First-principles data

r2SCAN meta-GGA gives VNi6Zn (space group P4/mmm) a mean net atomic charge of V from Bader analysis of 1.17 e, a mean net atomic charge of Ni from Bader analysis of -0.25 e and a mean net atomic charge of Zn from Bader analysis of 0.31 e. r2SCAN meta-GGA predicts that rhombohedral Ti-Rh-In compound Ti₂Rh₃In₂ (space group R-3m, #166) has a mean net atomic charge of Ti from Bader analysis of 1.49 e, a mean net atomic charge of Rh from Bader analysis of -1.20 e and a mean net atomic charge of In from Bader analysis of 0.31 e. r2SCAN meta-GGA predicts that tetragonal Y-Fe-Au compound Y₅Fe₂Au (space group I4/mcm, #140) has a mean net atomic charge of Y from Bader analysis of 1.34 e, a mean net atomic charge of Fe from Bader analysis of -1.93 e and a mean net atomic charge of Au from Bader analysis of -2.83 e. r2SCAN meta-GGA gives cubic Rh-Pt-Zn compound RhPtZn₂ (space group Fm-3m, #225) a mean net atomic charge of Rh from Bader analysis of -0.36 e, a mean net atomic charge of Pt from Bader analysis of -0.81 e and a mean net atomic charge of Zn from Bader analysis of 0.59 e. r2SCAN meta-GGA predicts that La2Cu2Ga3 (space group C2/m) has a mean net atomic charge of La from Bader analysis of 1.29 e, a mean net atomic charge of Cu from Bader analysis of -0.58 e and a mean net atomic charge of Ga from Bader analysis of -0.47 e. r2SCAN meta-GGA predicts that Ra4AcIr3O12 (space group C2/m) has a mean net atomic charge of Ra from Bader analysis of 1.65 e, a mean net atomic charge of Ac from Bader analysis of 2.22 e, a mean net atomic charge of Ir from Bader analysis of 1.74 e and a mean net atomic charge of O from Bader analysis of -1.17 e. r2SCAN meta-GGA gives monoclinic NdZnB₅O₁₀ (space group P2₁/c, #14) a mean net atomic charge of Nd from Bader analysis of 2.33 e, a mean net atomic charge of Zn from Bader analysis of 1.43 e, a mean net atomic charge of B from Bader analysis of 2.43 e and a mean net atomic charge of O from Bader analysis of -1.59 e. r2SCAN+rVV10 gives Ag6ThBr12 (space group R-3) a mean net atomic charge of Ag from Bader analysis of 0.59 e, a mean net atomic charge of Th from Bader analysis of 2.44 e and a mean net atomic charge of Br from Bader analysis of -0.50 e. r2SCAN+rVV10 predicts that cubic K₃SbTe₃ (space group P2₁3, #198) has a mean net atomic charge of K from Bader analysis of 0.79 e, a mean net atomic charge of Sb from Bader analysis of 0.46 e and a mean net atomic charge of Te from Bader analysis of -0.95 e. r2SCAN meta-GGA predicts that monoclinic K₃Tb₂DyO₆ (potassium terbium dysprosium oxide) (space group C2/m, #12) has a mean net atomic charge of K from Bader analysis of 0.81 e, a mean net atomic charge of Tb from Bader analysis of 2.11 e, a mean net atomic charge of Dy from Bader analysis of 2.11 e and a mean net atomic charge of O from Bader analysis of -1.46 e. r2SCAN meta-GGA predicts that orthorhombic Zr-Rh-Pd-Pt compound ZrRhPdPt (space group Pmmm, #47) has a mean net atomic charge of Zr from Bader analysis of 1.84 e, a mean net atomic charge of Rh from Bader analysis of -0.49 e, a mean net atomic charge of Pd from Bader analysis of -0.44 e and a mean net atomic charge of Pt from Bader analysis of -0.90 e. r2SCAN meta-GGA predicts that orthorhombic La-Pt-Al compound LaPtAl (space group Pnma, #62) has a mean net atomic charge of La from Bader analysis of 1.43 e, a mean net atomic charge of Pt from Bader analysis of -2.70 e and a mean net atomic charge of Al from Bader analysis of 1.27 e.